Simulation summary

r2SCAN gives Y5In2O2 (yttrium indium oxide) [Imma, #74] an average QTAIM atomic volume of Y of 18.0 Å3, an average QTAIM atomic volume of In of 46.3 Å3 and an average QTAIM atomic volume of O of 15.2 Å3. r2SCAN predicts that Sc2Ru3Al intermetallic [Cmmm, #65] has an average QTAIM atomic volume of Sc of 9.6 Å3, an average QTAIM atomic volume of Ru of 21.8 Å3 and an average QTAIM atomic volume of Al of 7.0 Å3.